First-principles data

At the DFT-PBEsol level, Mn₂FeZn (P4/mmm, #123) shows an E_form of 0.1 eV per atom. According to DFT-PBEsol, Ti₈Fe₂ZnCd (I4/mmm, #139) has an E_form of -0.2 eV per atom. According to PBEsol+D3(BJ), PbZn₄Te₃Se₂ (C2/m, #12) (remark: doubtful: it includes the strain energy of another functional's geometry) has an E_form of -0.2 eV per atom. According to LAK, OsRuSe₄ (P2₁/c, #14) (remark: doubtful: it includes the strain energy of another functional's geometry) has an E_form of -0.3 eV per atom. According to DFT (r2SCAN), Rh2Cd3In (Fmmm) has an E_form of -0.3 eV per atom. According to DFT (LDA), MgLaAu₂Zn₂ (P3̄m1, #164) has an E_form of -0.6 eV per atom. According to hybrid DFT (HSE06), BaLaZn₂In₂ (P3̄m1, #164) has an E_form of -0.5 eV per atom. At the SevenNet-l3i5 (machine-learned potential) level, Ta₄TiN₅ (P6̄m2, #187) shows an E_form of -1.3 eV per atom.